When V_C near the interface of SiO<sub>2</sub> on the polar faces of 4H-SiC (SiO<sub>2</sub> on C-face 4H-SiC(000-1), interface 2, 0.6 Å deep in the 4H-SiC, site with 4 Si neighbours) is calculated with HSE06 (remark: one site in one model; the defect moves or rebonds away from this site), the integrated spin density in charge state +1 is 1 μB, the closest Si–Si distance across the vacancy at charge +1 is 3.09 Å and the maximum Hirshfeld spin moment on a single atom (Si), charge state +1 is 0.51 μB.

We ran HSE06 on a Ga vacancy near the interface of Al2O3 on GaN(0001) (4.2 Å into the GaN from interface 2, the N face, (000-1), of GaN against Al2O3, at a site bonded to 4 N) (remark: one site in one model; the defect moves or rebonds away from this site) and found that its integrated spin density in charge state +4 is 1 μB, its closest N–N distance across the vacancy at charge +4 is 1.42 Å and its maximum Hirshfeld spin moment on a single atom (N), charge state +4 is 0.42 μB.

When free-standing monolayer phosphorene with an Ti adatom is calculated with HSE06 (remark: the same atoms are lower as another defect; such sites, shapes and spins missed their lab check), the N_↑ − N_↓ (q = +1) is 3 μB, the d<sub>NN</sub>(Ti–P), q = +1 is 2.49 Å, the vertical height of Ti above the outermost atomic layer of the monolayer, charge state +1 is 1.54 Å, the q<sub>Bader</sub>(Ti), charge state +1 is 1.11 e, the N_↑ − N_↓ (q = 0) is 2 μB and the d<sub>NN</sub>(Ti–P), q = 0 is 2.42 Å.

We ran HSE06 on an O vacancy with added 2 H near the interface of amorphous Al2O3 on β-Ga2O3(-201) (1.1 Å into the β-Ga2O3 from interface 1) (remark: one site in one model; the passivant doesn't stay bonded at the defect) and found that its integrated spin density in charge state +3 is 1 μB and its maximum Hirshfeld spin moment on a single atom (Ga), charge state +3 is 0.44 μB.

We ran HSE06 on interstitial H near the interface of SiO2 on Si(001) (model 3) (5.6 Å into the amorphous SiO2 from interface 1, bonded to 1 O at charge +1, bonded to 1 Si at charge -1) (remark: one site in one model; its depth differs with its charge) and found that its integrated spin density in charge state -1 is 0.00 μB, its shortest bond distance from the H atom, to a neighbouring Si, charge state -1 is 1.495 Å and its IAO partial charge on H (charge state -1) is -0.24 e.

We ran HSE06 on V_N near the Al<sub>0.5</sub>Ga<sub>0.5</sub>N/GaN(0001) interface, with the Al<sub>0.5</sub>Ga<sub>0.5</sub>N pseudomorphic (interface 2: N-polar GaN(000-1) against Al<sub>0.5</sub>Ga<sub>0.5</sub>N, site 6.2 Å into GaN with 4 Ga neighbours) (remark: one site in one model) and found that its integrated spin density in charge state +3 is 0.00 μB and its closest Ga–Ga distance across the vacancy at charge +3 is 3.87 Å.

When a single Ti atom adsorbed on free-standing pentagonal PdSe<sub>2</sub> monolayer is calculated with HSE06 (remark: the spin is unsure; such sites, shapes and spins missed their lab check), the N_↑ − N_↓ (q = 0) is 0.0 μB.

When an isolated Cl atom on suspended pristine monolayer h-BN (at its landing site) is calculated with RPBE-D3(0) on r2SCAN+rVV10 geometries, the total magnetic moment μ<sub>tot</sub> (spin contribution) is 1 μB.

When Sn-substitutional Ga in freestanding ML 1T-SnS<sub>2</sub> is calculated with HSE06 (remark: such sites, shapes and spins missed their lab check), the N_↑ − N_↓ (q = +2) is 1 μB, the d<sub>NN</sub>(Ga–S), q = +2 is 2.24 Å, the q<sub>Bader</sub>(Ga), charge state +2 is 1.34 e, the N_↑ − N_↓ (q = +1) is 0.0 μB, the d<sub>NN</sub>(Ga–S), q = +1 is 2.27 Å and the q<sub>Bader</sub>(Ga), charge state +1 is 1.34 e.

We ran HSE06 on oxygen interstitial close to the amorphous HfO<sub>2</sub>/amorphous InGaZn<sub>4</sub>O<sub>7</sub> interface (z = 4.3 Å into a-HfO<sub>2</sub> (z = 0 at interface 1), bonding neighbors: q = +2, 2 Hf + 1 O, and q = -2, 3 Hf) (remark: one site in one model) and found that its integrated spin density in charge state -1 is 1 μB, its shortest bond distance from the O atom, to a neighbouring Hf, charge state -1 is 2.019 Å, its IAO partial charge on O (charge state -1) is -0.74 e and its maximum Hirshfeld spin moment on a single atom (O), charge state -1 is 0.73 μB.

We ran HSE06 on an N vacancy near the interface of SiO<sub>2</sub> on the polar faces of GaN (interface 2: N-polar GaN(000-1) against SiO<sub>2</sub>, site 5.9 Å into GaN with 4 Ga neighbours) (remark: one site in one model) and found that its integrated spin density in charge state +3 is 0.00 μB and its closest Ga–Ga distance across the vacancy at charge +3 is 3.84 Å.

When one Kr atom on free-standing monolayer h-BN with a ten-atom hole (two fused rings) whose 8 rim atoms each carry one H (the relaxed defect's two sides differ, and one is called the upper, in its physisorption well on the upper side) is calculated with r2SCAN+rVV10, the total magnetic moment μ<sub>tot</sub> (spin contribution) is 0.00 μB.